formula; case; method; remark; NQCC C_Q for ¹⁷O [MHz]
amorphous InGaZnO4 of low density (4.75 g/cm³); "O atom (bonded to 3 In and 1 Ga; 2.45 Å from the defect) at interstitial H (charge -1; as a hydroxyl; nearest metals Zn at 2.4 Å, In at 2.5 Å, Zn at 2.5 Å, Zn at 2.9 Å and Ga at 3.1 Å)"; HSE06 on r²SCAN geometries; "such values missed their lab check; a learned potential made the glass; metals trap two of the electrons, and in HSE06 such forms are almost never as stable as charge +1"; 2.18